Simulation summary

Formula & Space group & System & Theory & Remark & Result \\
\hline
gas-phase dissociation Ru(CO)2(tBu-dad)⁺ → Ru(CO)2 + tBu-dad⁺ & - & tBu-dad: 1,4-di-tert-butyl-1,4-diazabutadiene & ωB97M-V//ωB97X-D3(BJ) & not checked against measurements & ΔE of dissociation at 0 K 5.51 eV \\
single N atom inserted into amorphous Ti37Al27C36 & - & neglecting quantum-mechanical tunneling, mean for the set of cells & PBEsol + harmonic transition-state theory on rescaled r2SCAN geometries and vibrations & not checked against measurements; the glass itself settled at a site, which makes this unsure; a cell of the glass isn't fully settled; the settled glass's own saddles weren't calculated, which makes the barrier unsure; a most stable site has a host atom moved to another place, and a lower one may have been missed; for H in metallic glasses such barriers are mostly above the measured ones; a learned potential made the glass; may be off by several orders of magnitude & lg(D/(m²·s⁻¹)) at 25 °C -38.0; lg(D/(m²·s⁻¹)) at 100 °C -31.7; lg(D/(m²·s⁻¹)) at 400 °C -20.5 \\
C-type yttrium(III) oxide & - & substitutional Ir on the Y site (IrY), Wyckoff 8a site, 6-fold coordinated by O, mean neighbour distance 2.28 Å & G₀W₀@r2SCAN + r2SCAN relaxation energies & spin-orbit coupling matters here, and is left out; less sure for a partly filled d or f shell; an unsure finite-size correction; the carriers may be the host's own; a charge may not be stable; the host's gap may be too narrow; not converged with the cell's size; not checked against measurements & trap level Et − Ev (3−/4−) 5.53 eV \\
In2O3 in the amorphous state & - & O atom (neighbours In at 2.21 Å (which has 6 O), In at 2.28 Å (6 O), In at 2.30 Å (5 O), In at 2.32 Å (4 O); 2.46 Å from the defect) at an O vacancy with one H 3.3 Å away (charge 0; as H on metal; the missing O was bonded to 3 In; the metals nearest to the vacant site are In at 1.6 Å, In at 2.1 Å, In at 2.4 Å, In at 3.1 Å and In at 3.8 Å) & LAK on r2SCAN geometries & not checked against measurements; a learned potential made the glass; this form is never the stable one in HSE06 & ¹⁷O isotropic hfcc -43.5 MHz; ¹⁷O HFC tensor principal value of least magnitude -33.4 MHz; oxygen-17 principal hyperfine parameter A of intermediate magnitude -33.6 MHz; largest-magnitude principal value of the ¹⁷O hyperfine tensor -63.5 MHz \\
a-Si3N4 surface model with 4.3 NH2 sites and 4.3 NH sites per nm² & - & etch step (*N)3SiF + HCl(g) → (*N)2SiClF + *NH (HCl breaking the Si-N back bond), at the Si atom initially bonded to one F (1.61 Å) and three N (1.74, 1.74, 1.75 Å), 1.74 Å bond cleaved, 1.16 nm² surface cell & r2SCAN+rVV10 & this method missed its lab check on barriers; a higher saddle may lie on the way; its edge-sharing tetrahedra may be unusually reactive; one patch of a glass that a learned potential made; one site of one small amorphous model; the saddle covers only a later part of the step; the saddle covers only part of the step; the surface is metastable, as it has a lower form & reverse activation barrier 1.73 eV \\
Si2Cl6* → SiCl2SiCl3* + Cl* step on Ni-terminated δ-Ni2Si(100), indexed with b < a < c, at an Si precoverage of 13.4 nm⁻² & - & 1.05 nm² surface supercell & RPBE//rev-vdW-DF2 & the saddle is mainly another motion than the bond's breaking; the reactant is unbound in this method, so this means little & barrier height from the adsorbed reactant to the transition state 0.85 eV \\
α-cristobalite SiO2(101) with 4.9 single silanols per nm² & - & band of the skeletal bend at CH bonded to two C and Ru (mixed with the antisymmetric Ru-C stretch of CH bonded to two C and Ru; the lower in wavenumber of 2 such; 2 modes per cell) at the reacting site before the step O-Ru(C5H5)* + H2O → O-Ru(OH)* + CpH (earlier: RuCp2 binds at O-H and loses Cp as CpH), 1.6 nm² cell & r2SCAN+rVV10 & such values missed their lab check in r2SCAN+rVV10 & intensity-weighted average harmonic wavenumber 583 cm⁻¹; harmonic frequency with H replaced by D 512 cm⁻¹ \\
indium(III) phosphide (InP) & - & H at an interstitial site paired with substitutional N on the P site (H_i–N_P), charge 0, C3v symmetry, local vibrational mode: the 2nd highest of 4, a bend or wag of H across its bond to N, 2-fold degenerate & DFT (r2SCAN) & - & fractional contribution of the defect's hydrogen atom to the kinetic energy of the mode 0.95; fractional contribution of the defect's nitrogen atom to the kinetic energy of the mode 0.04 \\
OH-terminated β-Ga2O3(010) with 5.8 terminal and 5.8 bridging hydroxyls per nm² & - & O atom (in C5H7O2; bonded to C; accepting 2 H bonds from O) of reacted acetylacetone (enol) (split into C5H7O2 (on Ga) and H (on O)), adsorbed at a surface density of 0.73 × 10¹⁴ per cm² & PBEsol ΔSCF on r2SCAN+rVV10 geometries & its lab check passed, but had no case like this; other products may be lower & O 1s core-level binding energy (CLBE, from the surface's pre-adsorption vacuum level, aligned to one measured peak) 536.85 eV; O 1s core-level shift with respect to the substrate line 1.08 eV \\
ruthenium monoaluminide (RuAl) & Pm-3m, cubic & In diffusion via vacancies, replacing aluminum, with an aluminum-site vacancy as its partner & DFT (r2SCAN) & not checked against measurements; a structure wasn't relaxed in its final electronic state; an upper bound; activation energies built on it missed their lab check & migration barrier in all three dimensions 3.63 eV; energy of the highest solute–vacancy exchange transition state above the lowest-energy solute–vacancy pair 3.55 eV \\
Zn2SiO4 in the amorphous state & - & reaction Zn-O + H2 → Zn-H + H-O of one molecule with one Zn-O bond, for one 1.94 Å Zn–O linkage taken as typical, its attacked Zn having 4 bonds to O and its outgoing O having 1 to Si and 2 to Zn, at 101° and 134° to the linkage & r2SCAN+rVV10 & this method missed its lab check on reaction energies; a learned potential made the glass; other bonds change too; the search is unsure in glasses with a metal; reducing the cations instead may be far more favourable & reaction free energy (25 °C, 1 bar of each gas) 1.93 eV; reaction free energy (400 °C, 1 bar of each gas) 2.43 eV; reaction free energy (900 °C, 1 bar of each gas) 3.11 eV \\
SiBr2CH3(ads) → CH3(ads) + SiBr2(ads) on ZrSi2(021) (Si termination, axis order c < a < b) & - & - & rev-vdW-DF2 & not checked against measurements & reaction energy at infinite separation of the adsorbed species -0.29 eV \\
the reaction HCHO* → CH2* + O* on Ru(0001) precovered with 2.9 tmm per nm² & - & 1.02 nm² cell, tmm: trimethylenemethane & optB88-vdW//rev-vdW-DF2 & the same calculation in rev-vdW-DF2 missed its lab check on clean surfaces' barriers & barrier height from the adsorbed reactant to the transition state 1.07 eV; activation energy of the reverse reaction from the separately adsorbed products 1.93 eV; change in apparent activation energy relative to the clean surface, both measured from the gas phase 0.65 eV \\
bare (0001)-oriented α-Al2O3 substrate & - & ordered monolayer of the phosphonic acid C7H9O3P (R-PO(OH)2 → RPO3H* + H*, R = benzyl, H* on a surface anion), Γ = 3.41 molecules nm⁻², 2/cell & optB88-vdW on rev-vdW-DF2 geometries & not checked against measurements; protons moved, so the layer isn't quite the equation's product; includes a rearrangement of the surface & monolayer formation energy per molecule from the uncoated substrate and the vapor (negative values favorable) -4.35 eV \\
In-Ga-Zn oxide (amorphous, 2:3:1 metal atomic ratio) & - & O atom (neighbours Zn at 1.92 Å (which has 4 O), Ga at 1.95 Å (4 O), In at 2.19 Å (5 O), In at 2.46 Å (6 O); 2.85 Å from the defect) at an O vacancy (charge 0; the missing O was bonded to 1 In and 2 Ga; nearest metals Ga at 1.6 Å, In at 1.7 Å, Ga at 2.2 Å, Zn at 2.9 Å and In at 3.1 Å), broadening = 1 eV, energy calibrated to expt. ZnO peak & r2SCAN with half a core hole & such values missed their lab check; a learned potential made the glass & O K-edge absorption threshold (taken at a cross-section of 0.25 Mb) 531.92 eV; O K-edge XAS centroid (528–548 eV) 538.23 eV; photon energy of the 1st of 3 absorption maxima at the oxygen K edge 533.3 eV; O K-edge XAS peak position (peak 2 of 3) 536.2 eV; O K-edge XAS peak energy E_peak (3rd of 3) 538.7 eV \\
HfZrO4 & Pc & Si on Hf's site next to interstitial H, polar orthorhombic phase, Hf and Zr in alternate (001) planes, charge 0, spin 1/2, about C1 symmetry, nucleus: Zr with 7 O at 2.09 to 2.31 Å, 3.3 Å from the atom with the most spin & r2SCAN on HSE06 geometries & this charge is never the stable one; the isotropic part is numerically unsure by about 3 MHz; the isotropic part lacks core polarization; in a test radical the isotropic part was over 25% off the all-electron value & ⁹¹Zr Fermi contact term A_iso -4.95 MHz \\
F-43m ZnTe host with aluminum incorporated at 1.56% of the zinc lattice positions (2.8×10²⁰ cm⁻³) & - & neutral dopants in a periodic supercell, lattice constants fixed at the undoped r2SCAN+rVV10 values, without SOC & DFT (r2SCAN) & the same calculation in HSE06 missed its lab check & theoretical change in Eg on adding as many electrons to the undoped host in jellium -0.004 eV \\
clean InN (10-10) facet & - & neutral Sb atom on N's site, surface cell area 1.61 nm² & r2SCAN+rVV10 & this method missed its lab check & total-energy difference E_surface layer − E_6th layer -3.60 eV; segregation energy, 6th atomic layer → 2nd atomic layer (negative = favourable) -1.34 eV; E_seg(6→4), negative = favourable -0.12 eV \\
single interstitial Co atom in a-MgAl2O4 & - & +1 charge state, Fermi level at the middle of the gap, averaged over supercells using the most stable site in each & PBEsol on r2SCAN geometries & not checked against measurements; a learned potential made the glass & insertion energy relative to bulk Co 2.39 eV; dissolution energy with respect to a free Co atom -3.43 eV \\
Ga on As's site near the interface of pseudomorphic In0.5Ga0.5As on InP(001) & - & 1.0 Å into the In0.5Ga0.5As from interface 1, at a site bonded to 1 Ga + 3 In & DFT (r2SCAN) & one site in one model; not converged with the cell's size; the same calculation in HSE06 missed its lab check & effective correlation energy U for defect charge q = 0 0.45 eV; effective correlation energy U for defect charge q = -1 0.42 eV \\
interstitial Zn in amorphous SiBCN containing 8% H & - & q = 0, ensemble mean over amorphous models, lowest-energy site in each & DD-PBE0 on r2SCAN geometries & not checked against measurements; the glass is a bond-switching model; the guest binds to a flaw of the glass in some cells; the glass settled further in some cells & dissolution energy with respect to a free Zn atom -2.17 eV \\
reaction Ni(acac)2(g) + SiH3N(CH3)2(g) → NiSi(s) + 2 Hacac(g) + CH3NCH2(g) + H2(g) & - & Hacac: acetylacetone (enol), acac: acetylacetonate & ωB97M-V with measured sublimation enthalpies and rev-vdW-DF2's formation energy of the solid & this method missed its lab check & 298 K reaction enthalpy -0.37 eV \\
layered hexagonal Al0.75Sc0.25N (flatness imposed) with an As content of 8.33% on the anion sublattice & - & relaxed lattice parameters and positions (zero stress), one Al36Sc12N44As4 SQS, no configurational averaging & r2SCAN+rVV10 & not checked against measurements & total energy relative to the wurtzite structure 234.3 meV per formula unit \\
substitution step from [MoO(OH)3(H2O)] + C2H5NO2 to [MoO(C2H4NO2)(OH)2(H2O)] + H2O in water & - & ligand, in any protonation state: glycinate & r2SCAN-D4/SMD//B3LYP-D4 with 12 explicit outer waters & not checked against measurements, and ωB97M-V/SMD's mean absolute error on binding constants is 2.5 log units & log_10 K (25 °C) -0.5 \\
monoclinic ZrO2 & P21/c & Ba on Zr's site, charge -1, spin 1/2, about C1 symmetry, nucleus: Zr with 7 O at 1.99 to 2.36 Å, 2.29 Å from the atom with the most spin & PBEsol on HSE06 geometries & this charge is never the stable one; the isotropic part is numerically unsure by about 3 MHz; the isotropic part lacks core polarization & ⁹¹Zr Fermi contact term A_iso 9.57 MHz \\
Mg/Au(100) (single adatom) & - & - & DFT-PBEsol & the same calculation in r2SCAN+rVV10 missed its lab check on metal adatoms & adatom binding energy relative to the free atom (negative = bound) -2.692 eV \\
gaseous PbCl4 & - & name: lead tetrachloride & binary-encounter-Bethe (BEB) theory on G0W0 levels//ωB97X-D3(BJ) & not checked against measurements; too low, as an outer core shell is left out & E(σ_max) for electron-impact ionization 67 eV \\
hexagonal lanthanum(III) oxide & - & substitutional Y on the La site paired with substitutional Hf on the La site (YLa–HfLa), lowest-energy configuration for each charge state & DD-r2SCAN & not checked against measurements & relaxation volume for q = -1, EF at the VBM -2.6 Å3; Ω_rel for q = -1 with EF at the conduction-band minimum -3.1 Å3; formation energy shift per percent of tensile biaxial (001) strain, q = -1, at EF = EV 125 meV/%; strain derivative of the defect formation energy for uniaxial stress along [100] (tensile strain positive), charge state -1, EF at the VBM, minimum over defect orientations -29 meV/%; strain coefficient of the formation energy (tension positive) for uniaxial loading along [100] with free lateral relaxation, most positive over orientations, charge -1, Fermi level at EV 51 meV/% \\
Al2SiO5 in the amorphous state & - & reaction Al-O + HBr → Al-Br + H-O of one molecule with one Al-O bond, at one 1.92 Å bond picked for a low transition state and for a low product, with the attacked Al bonded to 5 O, and the leaving O to 3 Al at angles of 124° and 127° to the bond, in the product & r2SCAN+rVV10 & a learned potential made the glass; other bonds change too & d(Al–O) between the attacked and leaving atoms 2.86 Å; internuclear distance r between the attacked aluminum and the bromine of the attacking molecule 2.44 Å; distance between the Br of the molecule and the transferred H 2.02 Å; distance of the transferred hydrogen atom from the leaving oxygen atom 1.00 Å \\
conversion of surface-bound H2O to surface-bound OH and one H adatom on Rh(211) with acac preadsorbed at an areal density of 1.7 nm⁻² & - & 1.78 nm² cell, acac: acetylacetonate & rev-vdW-DF2 & this method missed its lab check on clean surfaces' barriers; any barrier to entering the layer is left out & TS energy vs. gas-phase reactant 0.02 eV \\
zinc(II) selenide (ZnSe) & - & H at an interstitial site paired with a missing Se atom (H_i–v_Se), charge -1, C2v symmetry, local vibrational mode: the 2nd highest of 3, a bend or wag of H across its bonds to Zn and Zn & DFT (r2SCAN) & the cell may be too small & ω_harm 672 cm⁻¹; ω_harm (64-site cell, 1 k-point) 667 cm⁻¹; wavenumber ν̃ in the harmonic approximation for ²H on the defect's H site 478 cm⁻¹ \\
near-interface Ge dangling bond with three Ge back-bonds at GeO2/Ge(110) & - & 0.9 Å into the Ge from interface 1, total charge 0, reaction: Ge• + H2 → Ge-H + H & LC-ωPBE + transition-state theory with a kT/h prefactor & one path at one site in one model; the released atom ends up bonded, not free; may include a change elsewhere in the stack; not checked against measurements & log10 of the ZPE-corrected forward rate constant in s⁻¹ at 125 °C -3.8; log10 of the ZPE-corrected forward rate constant in s⁻¹ at 400 °C 3.2; zero-point-corrected log10 of the reverse reaction rate in s⁻¹ at 125 °C -5.0; zero-point-corrected log10 of the reverse reaction rate in s⁻¹ at 400 °C 2.5 \\